MgYCo4 (space group F-43m)
functional: PET-OMat-S (machine-learned potential)
bulk modulus: 110 GPa

Cu5Sn2 (space group P4/mmm), on the lattice of Pt5Sn2
functional: r2SCAN
calculated band gap: 0.00 eV

LaPtAu2 (space group I4/mmm)
functional: HSE06
elastic constant C44: 25.92 GPa

CaRh2GaSi (space group I4mm), at 15 GPa
functional: PBEsol
volume: 15.4 Å³/atom